Simulation summary

An O atom (neighbours Ga at 1.87 Å (which has 4 O), Ga at 2.02 Å (5 O), In at 2.27 Å (6 O), In at 2.45 Å (6 O)) in amorphous InGaZnO4 (quenched sample no. 4, free of defects, convolved with a 1 eV broadening function, energies calibrated on the observed peak of ZnO) was studied in LAK with a full core hole on r2SCAN geometries (remark: such values missed their lab check; a learned potential made the glass), where its onset of the O K-edge absorption (where the cross-section reaches 0.25 Mb) equals 532.31 eV, its centroid of the O K-edge absorption (over 528 to 548 eV) equals 538.57 eV, its peak energy of the O K-edge absorption (1st of 2 peaks) equals 534.7 eV and its peak energy of the O K-edge absorption (2nd of 2 peaks) equals 537.8 eV.